{"formula": "Pb2SnSTe2", "sg": "P-3m1", "case": "(11-20) slab, 4.4 Å thick film", "xc": "r2SCAN meta-GGA", "calculated minimum direct energy gap [eV]": 1.465}
{"formula": "PtPd6Cu", "sg": "Fm-3m", "case": "V_Cu[0] defect, supercell size: 32 atoms, reference: pure elements", "xc": "DFT (PBEsol)", "remark": "doubtful", "formation energy [eV]": 1.4}